First-principles data

Formula & Space group & Functional & Heat of formation [eV/atom] & measured \\
\hline
barium monoxide & F-43m & r²SCAN & -2.66 & BaO (Fm-3m): formation enthalpy -554 kJ/mol, or -2.87 eV/atom (298 K) \\
chromium trichloride & P6$_3$/mcm & r2SCAN+U & -1.38 & CrCl3 (hexagonal): formation enthalpy -563.2 kJ/mol (298 K) \\
tungsten(IV) oxydichloride & P4$_2$/mnm & r2SCAN+U & -1.36 & WOCl2 (phase not stated): formation enthalpy -648 kJ/mol (298 K) \\
scandium nickel borocarbide & I4/mmm & r²SCAN & -0.54 & - \\
Al2 Cu1 Ir1 & Cmme & r²SCAN & -0.72 & - \\
Al5 Pt6 Y3 & Immm & r²SCAN & -1.13 & - \\
Au3 Cs3 Sb2 & R-3m & HSEsol & -0.50 & - \\
Cl1 O4 P1 Ti1 & P4/nmm & r2SCAN+rVV10 & -2.65 & - \\
Mn2 Se3 & R-3c & r²SCAN & -0.74 & - \\
Au1 I2 Li1 & P-42m & r2SCAN+D4 & -0.70 & - \\
Hf2Ta2O9 & P-1 & r²SCAN & -3.40 & - \\
CaFeO2Br & C2/m & r2SCAN+U & -2.24 & - \\